orthorhombic iridium tetrafluoride (IrF4) (space group Fdd2), (100) face, 11.7 Å thick film
functional: HISS
E_vac − E_CBM: 6.46 eV

Li3BrI2 (space group Imm2), (010) surface, 13.1 Å film
functional: optB86b-vdW
E_vac − E_CBM: 2.51 eV

orthorhombic Rb2PtAs2(100) (space group Cmcm), 13.2 Å thick film
functional: GGA-PBEsol
E_vac − E_CBM: 2.03 eV

MgAl2Se4, In_Al in a sheet, 1 of 8 replaced
functional: r2SCAN meta-GGA
E_vac − E_CBM: 3.66 eV

monoclinic In2Ga6Se7S (space group Cm), two-dimensional structure, 2 monolayers
functional: r2SCAN+D4
remark: doubtful
E_vac − E_CBM: 3.88 eV

rhombohedral CdHgZn3Te5(11-20) (space group R3m), 4.4 Å thick film
functional: GGA-PBEsol
E_vac − E_CBM: 3.34 eV

Ba2CuP2O8, slab cut parallel to the (001) plane, roughly 13 angstroms thick
functional: r2SCAN meta-GGA
remark: not the ground state
E_vac − E_CBM: 4.22 eV

tetragonal Mg4MnSTe4(100) (space group I-4), 14.7 Å thick film
functional: HISS
E_vac − E_CBM: 3.90 eV

monoclinic AgGaOS(001) (space group P21/c), 5.8 Å thick film
functional: r2SCAN meta-GGA
E_vac − E_CBM: 3.98 eV

orthorhombic MoSeTe (space group Imm2), two-dimensional structure, 2 monolayers
functional: HISS
E_vac − E_CBM: 3.91 eV

In2SeS, two-dimensional structure
functional: r2SCAN meta-GGA
E_vac − E_CBM: 4.33 eV

tetragonal SrLa2S2F4(100) (space group I4/mmm), 4.0 Å thick film
functional: GGA-PBEsol
E_vac − E_CBM: 2.18 eV

triclinic BaSn2Te3(010) (space group P-1), 7.0 Å thick film
functional: HSE06 hybrid DFT
E_vac − E_CBM: 4.47 eV

cubic boron arsenide(110), 6.8 Å thick film
functional: GGA-PBEsol
E_vac − E_CBM: 4.89 eV

Mo2SSe2Te, Br_S in a sheet, 25% Br doping
functional: r2SCAN meta-GGA
remark: doubtful
E_vac − E_CBM: 3.78 eV

PdF4 (space group Fdd2), (100) surface, 11.5 Å film
functional: HISS
E_vac − E_CBM: 8.58 eV

monoclinic Fr2Tl3I5(010) (space group C2/m), 7.6 Å thick film
functional: r2SCAN+D3(BJ)-ATM
E_vac − E_CBM: 1.90 eV

Tl2ZrBr6 (space group R-3), sheet, 3 layers
functional: rVV10
E_vac − E_CBM: 4.23 eV

tetragonal CdSnBi2(110) (space group I-42d), 9.5 Å thick film
functional: mBEEF
E_vac − E_CBM: 4.39 eV

monoclinic HfTiS4(100) (space group P21), 17.4 Å thick film
functional: DFT-LDA
E_vac − E_CBM: 5.80 eV

K2TlBr3 (space group Immm), (001) surface, 13.9 Å film
functional: SCAN+rVV10
E_vac − E_CBM: 1.42 eV

trigonal CsFeGaF6(11-20) (space group P312), 5.4 Å thick film
functional: GGA-PBEsol
E_vac − E_CBM: 2.68 eV

BaTiV2O8 (space group P-3m1), (10-10) surface, 14.3 Å film
functional: r2SCAN meta-GGA
E_vac − E_CBM: 5.46 eV

rhombohedral CdZn3S4(11-20) (space group R3m), 3.9 Å thick film
functional: HISS
E_vac − E_CBM: 3.01 eV